Si–H bond cleavage in the silicon cluster model Si(SiH3)2(OH)-H by OH⁻ in aqueous solution, 3 further explicit waters, etchant at 1 mol/L, associative path by ωB97M-V/SMD//B3LYP-D4 (remark: this method missed its lab check; rough, as its top isn't a saddle) => ΔE‡_elec(gas) contribution to ΔG‡ (25 °C) 66.7 kJ/mol, continuum solvation correction ΔΔG_solv to the free-energy barrier at 25 °C -12.9 kJ/mol, ZPE contribution to ΔG‡ at 25 °C -11.0 kJ/mol, thermal enthalpy contribution to the Gibbs free energy of activation at 25 °C -4.7 kJ/mol, entropic contribution (−TΔS‡) to the Gibbs free energy of activation at 25 °C 12.0 kJ/mol
aqueous Ge(OH)3-OGe(OH)3 + HF reaction (Ge–O cleavage, GeO2 cluster model), 1 further explicit water, etchant at 1 mol/L, associative path by ωB97M-V/SMD//B3LYP-D4 (remark: this method missed its lab check) => ΔE‡_elec(gas) contribution to ΔG‡ (25 °C) -48.3 kJ/mol, continuum solvation correction ΔΔG_solv to the free-energy barrier at 25 °C 29.0 kJ/mol, ZPE contribution to ΔG‡ at 25 °C 5.1 kJ/mol, thermal enthalpy contribution to the Gibbs free energy of activation at 25 °C -3.6 kJ/mol, entropic contribution (−TΔS‡) to the Gibbs free energy of activation at 25 °C 53.1 kJ/mol
aqueous-phase silicon–nitrogen bond scission by two HF in silicon nitride modeled as the Si(OH)3-NHSi(OH)3 cluster, 3 further explicit waters, etchant at 1 mol/L, its parts already together, associative path by ωB97M-V/SMD//B3LYP-D4 (remark: this method missed its lab check; ωB97M-V's Si-N barriers are far below those from measured etch rates) => ΔE‡_elec(gas) contribution to ΔG‡ (25 °C) -60.0 kJ/mol, continuum solvation correction ΔΔG_solv to the free-energy barrier at 25 °C 21.5 kJ/mol, ZPE contribution to ΔG‡ at 25 °C 14.1 kJ/mol, thermal enthalpy contribution to the Gibbs free energy of activation at 25 °C -4.2 kJ/mol, entropic contribution (−TΔS‡) to the Gibbs free energy of activation at 25 °C 64.3 kJ/mol
the aqueous cleavage of the Si-O bond of Si(OSiH3)(OH)2-OH (a cluster model of SiO2) by two HF, 3 further explicit waters, etchant at 1 mol/L, its parts already together, associative path by ωB97M-V/SMD//B3LYP-D4 (remark: this method missed its lab check) => ΔE‡_elec(gas) contribution to ΔG‡ (25 °C) -29.1 kJ/mol, continuum solvation correction ΔΔG_solv to the free-energy barrier at 25 °C 11.8 kJ/mol, ZPE contribution to ΔG‡ at 25 °C 15.4 kJ/mol, thermal enthalpy contribution to the Gibbs free energy of activation at 25 °C -3.6 kJ/mol, entropic contribution (−TΔS‡) to the Gibbs free energy of activation at 25 °C 62.6 kJ/mol
the aqueous cleavage of the Ge-F bond of Ge(OH)3-F by HF2⁻, 3 further explicit waters, etchant at 1 mol/L, associative path by ωB97M-V/SMD//B3LYP-D4 (remark: this method missed its lab check) => ΔE‡_elec(gas) contribution to ΔG‡ (25 °C) 72.5 kJ/mol, continuum solvation correction ΔΔG_solv to the free-energy barrier at 25 °C -37.2 kJ/mol, ZPE contribution to ΔG‡ at 25 °C -9.0 kJ/mol, thermal enthalpy contribution to the Gibbs free energy of activation at 25 °C 0.4 kJ/mol, entropic contribution (−TΔS‡) to the Gibbs free energy of activation at 25 °C -2.0 kJ/mol
B-O bond-breaking step in the etching of borosilicate glass by aqueous F⁻ (cluster model B(OH)2-OSi(OH)3), 4 further explicit waters, etchant at 1 mol/L, associative path by ωB97M-V/SMD//B3LYP-D4 (remark: this method missed its lab check) => ΔE‡_elec(gas) contribution to ΔG‡ (25 °C) 42.4 kJ/mol, continuum solvation correction ΔΔG_solv to the free-energy barrier at 25 °C 25.8 kJ/mol, ZPE contribution to ΔG‡ at 25 °C -5.3 kJ/mol, thermal enthalpy contribution to the Gibbs free energy of activation at 25 °C 0.2 kJ/mol, entropic contribution (−TΔS‡) to the Gibbs free energy of activation at 25 °C 0.5 kJ/mol
aqueous Hf(OH)3-OHf(OH)3 + HF reaction (Hf–O cleavage, HfO2 cluster model), 4 further explicit waters, etchant at 1 mol/L, a path on which the metal first binds the new group by ωB97M-V/SMD//B3LYP-D4 (remark: this method missed its lab check; the metal has fewer neighbors than in many solids, so may react far more easily than its film; the metal may hold too few waters; ωB97M-V's barriers on metals are below measured ones; forms with a further bridge, which can be much lower, were left out) => ΔE‡_elec(gas) contribution to ΔG‡ (25 °C) 73.9 kJ/mol, continuum solvation correction ΔΔG_solv to the free-energy barrier at 25 °C -3.4 kJ/mol, ZPE contribution to ΔG‡ at 25 °C -15.0 kJ/mol, thermal enthalpy contribution to the Gibbs free energy of activation at 25 °C -1.4 kJ/mol, entropic contribution (−TΔS‡) to the Gibbs free energy of activation at 25 °C 1.2 kJ/mol
aqueous cleavage of the Si-O bond of SiF-O at a corner of the prism Si6O9, on the edge between its two triangles, whose other corners bear H (a cluster model of SiO2) by F⁻, 3 further explicit waters, etchant at 1 mol/L, associative path by ωB97M-V/SMD//B3LYP-D4 (remark: this method missed its lab check) => ΔE‡_elec(gas) contribution to ΔG‡ (25 °C) 106.8 kJ/mol, continuum solvation correction ΔΔG_solv to the free-energy barrier at 25 °C -56.2 kJ/mol, ZPE contribution to ΔG‡ at 25 °C -8.0 kJ/mol, thermal enthalpy contribution to the Gibbs free energy of activation at 25 °C -6.8 kJ/mol, entropic contribution (−TΔS‡) to the Gibbs free energy of activation at 25 °C 14.2 kJ/mol
F⁻-induced rupture of the Si-O linkage in the Si(CH2OH)(OH)2-OSiH3 cluster (a model of a low-k film or a silane monolayer) in aqueous solution, 3 further explicit waters, etchant at 1 mol/L, associative path by ωB97M-V/SMD//B3LYP-D4 (remark: this method missed its lab check) => ΔE‡_elec(gas) contribution to ΔG‡ (25 °C) -132.9 kJ/mol, continuum solvation correction ΔΔG_solv to the free-energy barrier at 25 °C 102.2 kJ/mol, ZPE contribution to ΔG‡ at 25 °C 19.4 kJ/mol, thermal enthalpy contribution to the Gibbs free energy of activation at 25 °C -8.3 kJ/mol, entropic contribution (−TΔS‡) to the Gibbs free energy of activation at 25 °C 74.4 kJ/mol
the aqueous cleavage of the Si-O bond of SiF-O at a corner of the prism Si6O9, on the edge between its two triangles, whose other corners bear H (a cluster model of SiO2) by acid hydrolysis with H3O⁺, 3 further explicit waters, etchant at 1 mol/L, associative path by ωB97M-V/SMD//B3LYP-D4 (remark: this method missed its lab check; a structure keeps a stray imaginary mode; probably too high, as the hydronium must stay beside the bond) => ΔE‡_elec(gas) contribution to ΔG‡ (25 °C) 78.2 kJ/mol, continuum solvation correction ΔΔG_solv to the free-energy barrier at 25 °C -46.3 kJ/mol, ZPE contribution to ΔG‡ at 25 °C 9.2 kJ/mol, thermal enthalpy contribution to the Gibbs free energy of activation at 25 °C -3.9 kJ/mol, entropic contribution (−TΔS‡) to the Gibbs free energy of activation at 25 °C 64.6 kJ/mol
the aqueous cleavage of the Ge-Ge bond of Ge(GeH3)3-GeH3 (a cluster model of germanium) by NH2O⁻, 3 further explicit waters, etchant at 1 mol/L, direct path with no adduct by ωB97M-V/SMD//B3LYP-D4 (remark: this method missed its lab check; ωB97M-V's barriers for Ge and SiGe are far above those from measured etch rates) => ΔE‡_elec(gas) contribution to ΔG‡ (25 °C) 89.7 kJ/mol, continuum solvation correction ΔΔG_solv to the free-energy barrier at 25 °C -3.6 kJ/mol, ZPE contribution to ΔG‡ at 25 °C -9.0 kJ/mol, thermal enthalpy contribution to the Gibbs free energy of activation at 25 °C 1.7 kJ/mol, entropic contribution (−TΔS‡) to the Gibbs free energy of activation at 25 °C 51.7 kJ/mol
aqueous MoO2(OH)-OMoO2OH + HF reaction (Mo–O cleavage, MoO3 cluster model), 6 further explicit waters, etchant at 1 mol/L, a path on which the metal first binds the new group by ωB97M-V/SMD//B3LYP-D4 (remark: this method missed its lab check; the metal has fewer neighbors than in many solids, so may react far more easily than its film; the metal may hold too few waters; ωB97M-V's barriers on metals are below measured ones; forms with a further bridge, which can be much lower, were left out) => ΔE‡_elec(gas) contribution to ΔG‡ (25 °C) 15.0 kJ/mol, continuum solvation correction ΔΔG_solv to the free-energy barrier at 25 °C 41.0 kJ/mol, ZPE contribution to ΔG‡ at 25 °C -6.2 kJ/mol, thermal enthalpy contribution to the Gibbs free energy of activation at 25 °C -3.1 kJ/mol, entropic contribution (−TΔS‡) to the Gibbs free energy of activation at 25 °C 4.4 kJ/mol
the aqueous cleavage of the Ge-O bond of Ge(OH)F2-OSiH3 (a cluster model of SiGe's oxide) by HF2⁻, 3 further explicit waters, etchant at 1 mol/L, associative path by ωB97M-V/SMD//B3LYP-D4 (remark: this method missed its lab check) => ΔE‡_elec(gas) contribution to ΔG‡ (25 °C) 26.7 kJ/mol, continuum solvation correction ΔΔG_solv to the free-energy barrier at 25 °C 24.5 kJ/mol, ZPE contribution to ΔG‡ at 25 °C -4.1 kJ/mol, thermal enthalpy contribution to the Gibbs free energy of activation at 25 °C 0.0 kJ/mol, entropic contribution (−TΔS‡) to the Gibbs free energy of activation at 25 °C -1.4 kJ/mol
Si-O scission by HF2⁻(aq) in Si(OH)3-OHf(OH)3 (Hf silicate cluster), 3 further explicit waters, etchant at 1 mol/L, associative path by ωB97M-V/SMD//B3LYP-D4 (remark: this method missed its lab check; the metal has fewer neighbors than in many solids, so may react far more easily than its film; the metal may hold too few waters; forms with a further bridge, which can be much lower, were left out) => ΔE‡_elec(gas) contribution to ΔG‡ (25 °C) 85.1 kJ/mol, continuum solvation correction ΔΔG_solv to the free-energy barrier at 25 °C -27.3 kJ/mol, ZPE contribution to ΔG‡ at 25 °C -4.1 kJ/mol, thermal enthalpy contribution to the Gibbs free energy of activation at 25 °C -1.3 kJ/mol, entropic contribution (−TΔS‡) to the Gibbs free energy of activation at 25 °C 3.7 kJ/mol
Ti-N bond breaking at the oxidized surface of titanium nitride (modeled by the cluster Ti(OH)3-NHTi(OH)3) by an aqueous Cl⁻ etchant, 3 further explicit waters, etchant at 1 mol/L, a path on which the metal first binds the new group by ωB97M-V/SMD//B3LYP-D4 (remark: this method missed its lab check; the metal has fewer neighbors than in many solids, so may react far more easily than its film; the metal may hold too few waters; ωB97M-V's barriers on metals are below measured ones; forms with a further bridge, which can be much lower, were left out) => ΔE‡_elec(gas) contribution to ΔG‡ (25 °C) 50.3 kJ/mol, continuum solvation correction ΔΔG_solv to the free-energy barrier at 25 °C 1.7 kJ/mol, ZPE contribution to ΔG‡ at 25 °C -15.0 kJ/mol, thermal enthalpy contribution to the Gibbs free energy of activation at 25 °C 2.7 kJ/mol, entropic contribution (−TΔS‡) to the Gibbs free energy of activation at 25 °C -6.8 kJ/mol
aqueous AlF2(H2O)-NHAl(OH)2(H2O) + HCl reaction (Al–N cleavage, AlN cluster model), 3 further explicit waters, etchant at 1 mol/L, its parts already together, a path on which the metal first binds the new group by ωB97M-V/SMD//B3LYP-D4 (remark: this method missed its lab check; the metal has fewer neighbors than in many solids, so may react far more easily than its film; the metal may hold too few waters; ωB97M-V's barriers on metals are below measured ones; forms with a further bridge, which can be much lower, were left out) => ΔE‡_elec(gas) contribution to ΔG‡ (25 °C) 87.5 kJ/mol, continuum solvation correction ΔΔG_solv to the free-energy barrier at 25 °C -3.4 kJ/mol, ZPE contribution to ΔG‡ at 25 °C -9.5 kJ/mol, thermal enthalpy contribution to the Gibbs free energy of activation at 25 °C -0.1 kJ/mol, entropic contribution (−TΔS‡) to the Gibbs free energy of activation at 25 °C -1.2 kJ/mol
aqueous cleavage of the Si-O bond of Si(OSiH3)2(O⁻)-OSiH3 (a cluster model of SiO2 in an alkali) by OH⁻, 3 further explicit waters, etchant at 1 mol/L, associative path by ωB97M-V/SMD//B3LYP-D4 (remark: this method missed its lab check; continuum solvation is poor at so high a charge) => ΔE‡_elec(gas) contribution to ΔG‡ (25 °C) 225.3 kJ/mol, continuum solvation correction ΔΔG_solv to the free-energy barrier at 25 °C -221.3 kJ/mol, ZPE contribution to ΔG‡ at 25 °C 9.1 kJ/mol, thermal enthalpy contribution to the Gibbs free energy of activation at 25 °C -5.7 kJ/mol, entropic contribution (−TΔS‡) to the Gibbs free energy of activation at 25 °C 69.8 kJ/mol
aqueous Si-H bond oxidation of SiF3-H by H2O2 (with HF), 3 further explicit waters, etchant at 1 mol/L, its parts already together, multistep oxidation by ωB97M-V/SMD//B3LYP-D4 (remark: this method missed its lab check) => ΔE‡_elec(gas) contribution to ΔG‡ (25 °C) 49.5 kJ/mol, continuum solvation correction ΔΔG_solv to the free-energy barrier at 25 °C -14.0 kJ/mol, ZPE contribution to ΔG‡ at 25 °C -2.3 kJ/mol, thermal enthalpy contribution to the Gibbs free energy of activation at 25 °C 1.2 kJ/mol, entropic contribution (−TΔS‡) to the Gibbs free energy of activation at 25 °C 45.9 kJ/mol
the aqueous cleavage of the Ge-O bond of GeF3-OSiH3 (a cluster model of SiGe's oxide) by acid hydrolysis with H3O⁺, 3 further explicit waters, etchant at 1 mol/L, associative path by ωB97M-V/SMD//B3LYP-D4 (remark: this method missed its lab check) => ΔE‡_elec(gas) contribution to ΔG‡ (25 °C) 78.0 kJ/mol, continuum solvation correction ΔΔG_solv to the free-energy barrier at 25 °C -27.0 kJ/mol, ZPE contribution to ΔG‡ at 25 °C -2.8 kJ/mol, thermal enthalpy contribution to the Gibbs free energy of activation at 25 °C -1.6 kJ/mol, entropic contribution (−TΔS‡) to the Gibbs free energy of activation at 25 °C 1.9 kJ/mol
the aqueous oxidation of the Si-Si bond of SiH(OSiH3)(SiH3)-SiH3 (a cluster model of silicon's native oxide) by peracetic acid with HF, 3 further explicit waters, etchant at 1 mol/L, its parts already together, multistep oxidation by ωB97M-V/SMD//B3LYP-D4 (remark: this method missed its lab check) => ΔE‡_elec(gas) contribution to ΔG‡ (25 °C) 28.3 kJ/mol, continuum solvation correction ΔΔG_solv to the free-energy barrier at 25 °C 2.9 kJ/mol, ZPE contribution to ΔG‡ at 25 °C 1.8 kJ/mol, thermal enthalpy contribution to the Gibbs free energy of activation at 25 °C -2.3 kJ/mol, entropic contribution (−TΔS‡) to the Gibbs free energy of activation at 25 °C 61.5 kJ/mol